Compound  Symmetry  Case  Functional  Remark  Result
O4SiTi  Cmmm  -  MS2  -  volume 9 Å³/atom
MnTe  R-3m  -  DFT (PBEsol)  doubtful  density of states within about 0.4 eV of the Fermi level 0.280 states/eV per atom
AgAlSSe  R3m  -3% biaxial strain parallel to (0001)  PET-OMAD-S+D3(BJ) (machine-learned potential)  without LO-TO splitting  highest zone-center phonon 553 cm-1
Ge2SbScTe5  P3m1  -  DFT-LDA  doubtful: it includes the strain energy of another functional's geometry  formation energy -0.4 eV/atom
CoCs3F5  P4/mbm  -  PBE+U  -  volume 24 Å³/atom
O6Sr2TiZr  I4/m  -1% [001] uniaxial strain  r2SCAN meta-GGA  -  energy relative to the unstrained cell 1.196 meV/atom; uniaxial stress, positive in tension -3.014 GPa
AuLi  R-3m  -  PBE+D3  doubtful: it includes the strain energy of another functional's geometry  energy relative to the P2/m structure 79.32 meV/atom
BaO2Sr  Imma  C2/m configuration  SevenNet-0 (machine-learned potential)  -  volume 20 Å³/atom